{"formula": "L12 AlZr3", "case": "under 8 GPa", "xc": "r2SCAN", "density of states within about 0.2 eV of the Fermi energy [states/eV per atom]": 0.641, "Fermi velocity averaged over the Fermi surface [10⁵ m/s]": 3.672}